Relaxed structures from a DFT study of these cases:
- solid C6H12BNO3 (SMILES C1C[N+]23CCO[B-]2(O1)OCC3); molecular crystal
- gaseous C6H12BNO3 (SMILES C1C[N+]23CCO[B-]2(O1)OCC3)

They can include metastable forms, forms that only their symmetry keeps from distorting, and reference structures, such as a clean host or a free molecule. Many lattices were held, and may come from another functional.

The crystal (C6H12BNO3), relaxed in rev-vdW-DF2 with the lattice free:
{"group": "Pca2_1", "cell": {"a": 11.205, "b": 6.511, "c": 9.57}, "sites": [["B", "4a", 0.1145, 0.8021, 0.165], ["C", "4a", 0.0161, 0.0878, 0.0359], ["C", "4a", 0.0619, 0.274, 0.5151], ["C", "4a", 0.081, 0.3243, 0.6698], ["C", "4a", 0.111, 0.1575, 0.1405], ["C", "4a", 0.1342, 0.819, 0.9058], ["C", "4a", 0.2156, 0.6597, 0.9745], ["H", "4a", 0.0155, 0.1697, 0.9354], ["H", "4a", 0.0376, 0.4138, 0.4567], ["H", "4a", 0.0737, 0.9008, 0.5826], ["H", "4a", 0.0884, 0.3042, 0.1914], ["H", "4a", 0.0916, 0.7674, 0.8086], ["H", "4a", 0.1266, 0.1949, 0.7234], ["H", "4a", 0.1353, 0.4638, 0.684], ["H", "4a", 0.1374, 0.1994, 0.462], ["H", "4a", 0.1741, 0.5047, 0.9713], ["H", "4a", 0.1858, 0.9593, 0.8841], ["H", "4a", 0.1971, 0.6514, 0.4222], ["H", "4a", 0.1981, 0.177, 0.087], ["N", "4a", 0.0439, 0.8649, 0.016], ["O", "4a", 0.0366, 0.6458, 0.2253], ["O", "4a", 0.1179, 0.995, 0.2412], ["O", "4a", 0.2297, 0.7287, 0.1156]]}

A free molecule (1 B, 6 C, 12 H, 1 N and 3 O atoms), relaxed in rev-vdW-DF2:
23
pbc="F F F"
H -1.9 1.846 0.151
H -2.594 1.072 1.611
H 2.111 -1.822 1.642
H 0.508 -1.305 2.254
H 2.127 0.663 -1.441
H 1.19 1.911 -2.324
H -2.334 -0.509 -0.578
H -1.704 -1.116 0.987
H 1.379 -1.66 -0.683
H -0.026 -2.456 0.097
H 0.183 -0.606 -2.375
H -0.916 0.739 -1.933
O -0.531 1.238 1.61
O 1.646 0.165 1.293
O 0.888 1.882 -0.277
B 0.557 0.914 0.731
C -1.747 1.051 0.908
C 1.238 -1.186 1.428
C 1.156 1.197 -1.487
C -1.607 -0.324 0.229
C 0.592 -1.544 0.078
C -0.004 0.196 -1.644
N -0.211 -0.347 -0.277
